Computed values

Task: estimate the r2SCAN+rVV10 result for ζ-Cu$_{10}$Sn$_{3}$ [P6$_{3}$/m].
Answer: bulk modulus 135 GPa

Q: What does r2SCAN give for TiRh$_{7}$ [Fm$\bar{3}$m]?
A: The bulk modulus is 268 GPa.

Task: estimate the r2SCAN result for Mg2HgSe3 [Cc].
Answer: bulk modulus 49 GPa

Task: estimate the r2SCAN result for La$_{3}$Cu$_{3}$Sb$_{4}$ [I$\bar{4}$3d].
Answer: bulk modulus 74 GPa